{"formula": "Fe₆SiGe", "sg": "P-4m2", "case": "superlattice, 2/2 stacking", "xc": "PBEsol", "bulk modulus K [GPa]": 183}
{"formula": "La2ZrTiGe2", "sg": "P-4m2", "xc": "MACE-MPA-0 (machine-learned potential)", "bulk modulus K [GPa]": 56}
{"formula": "HfZrIr3Ni3", "sg": "Pmm2", "case": "1 + 1 superlattice", "xc": "MACE-MPA-0 (machine-learned potential)", "bulk modulus K [GPa]": 219}
{"formula": "Sr2AgHgBi2", "sg": "P3m1", "case": "1 + 1 superlattice", "xc": "PBEsol", "bulk modulus K [GPa]": 43}
{"formula": "AlAg", "sg": "P-6m2", "case": "superlattice, 3/3 stacking", "xc": "LDA", "bulk modulus K [GPa]": 107}
{"formula": "CaCoAuSiGe", "sg": "Imm2", "case": "superlattice, 1/1 stacking", "xc": "PET-OMat-S (machine-learned potential)", "bulk modulus K [GPa]": 86}
{"formula": "LaYAl₂O₆", "sg": "P4/mmm", "case": "superlattice, 1/1 stacking", "xc": "SevenNet-l3i5 (machine-learned potential)", "bulk modulus K [GPa]": 198}
{"formula": "Fe4InGa", "sg": "P-3m1", "case": "1 + 1 superlattice", "xc": "r2SCAN", "bulk modulus K [GPa]": 143}
{"formula": "ZrRu₂SiGe", "sg": "P4/mmm", "case": "superlattice, 1/1 stacking", "xc": "PET-OMAD-S (machine-learned potential)", "bulk modulus K [GPa]": 180}
{"formula": "Pd2AlGa", "sg": "P4/mmm", "case": "3 + 3 superlattice", "xc": "PBEsol", "bulk modulus K [GPa]": 164}
{"formula": "NaCdInS₃", "sg": "Cm", "xc": "PET-OMat-S (machine-learned potential)", "bulk modulus K [GPa]": 38}
{"formula": "Ti₂Cu₃Ag₃", "sg": "Pmm2", "case": "superlattice, 1/1 stacking", "xc": "EAM (force field)", "bulk modulus K [GPa]": 120}
{"formula": "CaMgZn₂O₂S₂", "sg": "P3m1", "case": "superlattice, 1/1 stacking", "xc": "SevenNet-0 (machine-learned potential)", "bulk modulus K [GPa]": 80}
{"formula": "TaNi3AlGa", "sg": "Pmmm", "case": "1 + 1 superlattice", "xc": "PET-OMat-S (machine-learned potential)", "bulk modulus K [GPa]": 173}
{"formula": "Ru2Ni4Al2C", "sg": "P4/mmm", "xc": "PET-OMat-S (machine-learned potential)", "bulk modulus K [GPa]": 191}
{"formula": "ScCoBC", "sg": "Pmm2", "case": "1 + 1 superlattice", "xc": "MACE-MPA-0 (machine-learned potential)", "bulk modulus K [GPa]": 135}
{"formula": "AgAuZnGeTe₄", "sg": "P2", "case": "superlattice, 2/2 stacking", "xc": "PET-OMat-S (machine-learned potential)", "bulk modulus K [GPa]": 43}
{"formula": "HfZrCu₂Ga₂", "sg": "P-3m1", "case": "superlattice, 1/1 stacking", "xc": "PBEsol", "bulk modulus K [GPa]": 137}
{"formula": "MoWFe₆", "sg": "Amm2", "case": "superlattice, 1/1 stacking", "xc": "PET-OMat-S (machine-learned potential)", "bulk modulus K [GPa]": 183}
{"formula": "rutile SnO₂", "sg": "P4₂/mnm", "xc": "r2SCAN", "bulk modulus K [GPa]": 208, "experiment": "bulk modulus = 218 GPa (rutile, K' assumed 7)"}
{"formula": "NiPtGe4", "sg": "P21212", "case": "2 + 2 superlattice", "xc": "PBEsol", "bulk modulus K [GPa]": 126}
{"formula": "Hf₂Nb₂C₂SeS", "sg": "P-6m2", "case": "superlattice, 1/1 stacking", "xc": "PET-OMAD-S (machine-learned potential)", "bulk modulus K [GPa]": 177}
{"formula": "CsK₂Au₃As₂", "sg": "R-3m", "xc": "PET-OMAD-S+D3(BJ) (machine-learned potential)", "bulk modulus K [GPa]": 34}
{"formula": "Pd2In3Ga", "sg": "Pn-3m", "xc": "PET-MAD-S 1.6 (machine-learned potential)", "bulk modulus K [GPa]": 89}
{"formula": "Cs2AuCuTeSe", "sg": "Cm", "case": "1 + 1 superlattice", "xc": "PBEsol", "bulk modulus K [GPa]": 14}
{"formula": "Ga4Se4TeS", "sg": "Imm2", "case": "1 + 1 superlattice", "xc": "PBEsol", "bulk modulus K [GPa]": 25}
{"formula": "BaLiCuO₂", "sg": "Imma", "case": "superlattice, 1/1 stacking", "xc": "MACE-MPA-0 (machine-learned potential)", "bulk modulus K [GPa]": 63}
{"formula": "Mo₃MnInSnC₂", "sg": "P3m1", "case": "superlattice, 1/1 stacking", "xc": "PET-OMat-S (machine-learned potential)", "bulk modulus K [GPa]": 128}
{"formula": "MoWAl₁₀", "sg": "P321", "case": "superlattice, 2/2 stacking", "xc": "EAM (force field)", "bulk modulus K [GPa]": 69}
{"formula": "InBiTe₂", "sg": "R-3m", "xc": "BLYP", "bulk modulus K [GPa]": 21}
{"formula": "Mg4Ta2Pd3Pt3", "sg": "P4/mmm", "case": "1 + 1 superlattice", "xc": "PET-MAD-S 1.6 (machine-learned potential)", "bulk modulus K [GPa]": 123}
{"formula": "CoCu₂", "sg": "Cmcm", "xc": "EAM (force field)", "bulk modulus K [GPa]": 128}